At the r2SCAN+rVV10 level, a tetragonal NaAu$_4$F$_5$(112) slab (No. 87) (remark: perhaps lowered by a distortion) shows a surface energy of 0.32 J m-2.

According to r2SCAN, a rhombohedral ScAl$_2$CON(10$\bar{1}$7) slab (No. 166) (remark: may be polar) has a surface energy of 2.09 J m-2.

At the r2SCAN level, a tetragonal Fe$_8$Co(100) slab (No. 139) shows a surface energy of 2.46 J m-2.

According to r2SCAN, a monoclinic MnIr$_5$(010) slab (No. 12) has a surface energy of 2.76 J m-2.

At the r2SCAN level, a rhombohedral AuSiP(01$\bar{1}$2) slab (No. 160) (remark: may be polar) shows a surface energy of 1.06 J m-2.

At the r2SCAN level, the (111) surface of Ti3Sn (Pm-3m) shows a surface energy of 1.45 J m-2.

According to r2SCAN, a tetragonal Zn$_2$TeS(001) slab (No. 122) has a surface energy of 0.53 J m-2.

At the r2SCAN level, an orthorhombic SrMgO$_2$(101) slab (No. 62) shows a surface energy of 1.01 J m-2.

At the r2SCAN level, a tetragonal FeCo$_3$Ni$_3$(001) slab (No. 107) shows a surface energy of 2.45 J m-2.

At the r2SCAN+D4 level, the (11-1) surface of PtC8S4F12 (P21/c) shows a surface energy of 0.09 J m-2.

At the r2SCAN level, a monoclinic Cd$_2$Ge$_2$AsP$_3$(001) slab (No. 5) shows a surface energy of 0.75 J m-2.

According to r2SCAN, a monoclinic Y$_4$Ni$_2$Zn$_3$(012) slab (No. 10) (spin polarisation off) has a surface energy of 1.15 J m-2.

At the r2SCAN level, a tetragonal CuMnTeO$_6$(210) slab (No. 102) shows a surface energy of 1.07 J m-2.

According to r2SCAN, a tetragonal SrNi$_2$GeAs(103) slab (No. 107) (spin polarisation off) has a surface energy of 0.78 J m-2.

At the r2SCAN+rVV10 level, a monoclinic CsNaPbO$_3$(10$\bar{1}$) slab (No. 15) shows a surface energy of 0.64 J m-2.

According to r2SCAN, a hexagonal Ti$_2$MnFe$_3$(0001) slab (No. 194) has a surface energy of 2.36 J m-2.

According to r2SCAN, a cubic TaCu$_3$(100) slab (No. 225) has a surface energy of 2.27 J m-2.

At the r2SCAN level, a chalcopyrite-type BeSiP$_2$(211) slab shows a surface energy of 1.28 J m-2.

According to r2SCAN, the (110) surface of antifluorite Rb2Se (Fm-3m) has a surface energy of 0.22 J m-2.

According to r2SCAN, a tetragonal ScHf$_4$TaGe$_4$(210) slab (No. 83) has a surface energy of 1.87 J m-2.

According to r2SCAN, the (001) surface of CaCu2Zn9 (I41/amd) has a surface energy of 1.26 J m-2.

According to r2SCAN, the (100) surface of CrMnSi2 (P21) has a surface energy of 1.89 J m-2.

At the r2SCAN level, the (100) surface of Nb4FeP (P4/mcc) shows a surface energy of 2.15 J m-2.

According to r2SCAN, a monoclinic Ti$_2$MoC$_2$(010) slab (No. 12) has a surface energy of 1.93 J m-2.